Simulation summary

Calculations on a 2D slab of ordered In₀.₅Ga₀.₅S₀.₅Se₀.₅ with DFT (LDA) (remark: doubtful) yield an electron affinity of 5.2 eV.

With DFT-PBEsol, we obtain for a 2D slab of ordered MoS₀.₅Se₁.₅ (remark: doubtful) an electron affinity of 3.7 eV.

With HSE06@PBE, we obtain for a 2D slab of Re₃Te₂Se₂Br (in-plane εxx = εyy = +1.5%) an electron affinity of 4.7 eV.

Calculations on a 2D slab of Bi₄Sb₂Te₉ (in-plane εxx = εyy = +1%) with DFT-PBEsol yield an electron affinity of 4.5 eV.

With DFT-PBE, we obtain for a 2D slab of WSeS (remark: doubtful) an electron affinity of 3.3 eV.

With DFT-PBEsol, we obtain for a sheet of CuInP2Se6 (+2% uniaxial strain along a shortest lattice vector) an electron affinity of 4.5 eV.

With HSE06@PBE, we obtain for a 2D slab of InS an electron affinity of 4.4 eV.

With DFT-r2SCAN, we obtain for a 2D slab of WSe₂ an electron affinity of 3.7 eV.

Calculations on a sheet of HfZr2S6 (+3% uniaxial strain in its plane, at right angles to a shortest lattice vector) with DFT (LDA) yield an electron affinity of 5.5 eV.

Calculations on a 2D slab of BeAl₂S₄ with DFT-PBEsol yield an electron affinity of 3.5 eV.

Calculations on a 2D slab of BiSb₃S₆ with DFT-HSE06 yield an electron affinity of 4.9 eV.

With DFT-PBE, we obtain for a 2D slab of HfSSe an electron affinity of 5.0 eV.

Calculations on a sheet of PbPS3 (+1% biaxial strain in its plane) with LAK yield an electron affinity of 4.0 eV.

Calculations on a 2D slab of MoSSe (uniaxial strain εyy = +2%, y in-plane and ⊥ shortest lattice vector) with DFT-HSE06 (remark: doubtful) yield an electron affinity of 4.3 eV.

Calculations on a 2D slab of ordered Mo₀.₅W₀.₅Te₂ (in-plane εxx = εyy = +0.75%) with DFT-PBE yield an electron affinity of 3.6 eV.

Calculations on a 2D slab of CoNiBr₄ (in-plane εxx = εyy = +2.25%) with LDA+U yield an electron affinity of 5.1 eV.

Calculations on a 2D slab of CdCl₂ (in-plane εxx = εyy = +1.6%) with DFT-PBE yield an electron affinity of 4.3 eV.

Calculations on a 2D slab of ordered Hf₀.₅Zr₀.₅S₂ (in-plane εxx = εyy = +3%) with DFT-PBEsol yield an electron affinity of 5.2 eV.

Calculations on a 2D slab of ZrBr₂ with DFT (LDA) yield an electron affinity of 3.9 eV.

With DFT-PBE, we obtain for a sheet of CdBi2SnS6 (remark: doubtful) an electron affinity of 5.3 eV.

With HSE06@PBE, we obtain for a 2D slab of PtSe₂ (at the lattice parameters of PtS₂) an electron affinity of 4.1 eV.

Calculations on a sheet of SnO (-1% biaxial strain in its plane) with DFT-PBE yield an electron affinity of 2.4 eV.

With DFT-PBE, we obtain for a 2D slab of ordered In₀.₅Ga₀.₅S₀.₂₅Se₀.₇₅ (remark: doubtful) an electron affinity of 4.6 eV.

With DFT-PBEsol, we obtain for a 2D slab of Bi₂SeTe₂ (uniaxial strain εyy = -1%, y in-plane and ⊥ shortest lattice vector) (remark: doubtful) an electron affinity of 5.0 eV.